Formula  System  Functional  Remark  ¹³⁹La isotropic hyperfine coupling constant [MHz]  Axial component T of the ¹³⁹La A-tensor (A∥ = a_iso + 2T) [MHz]
A-type La2O3  silicon incorporated on the lanthanum sublattice paired with the hydrogen interstitial, charge +1, spin 1/2, about C1 symmetry, nucleus: La with 7 O at 2.33 to 2.80 Å and 1 H at 2.79 Å, with the most spin  DFT-HSE06  hardly checked against measurements for such a metal; this charge is never the stable one; probably depends on the cell's size; the orbital term is left out, and may be large; the isotropic part lacks core polarization  62.6  12.5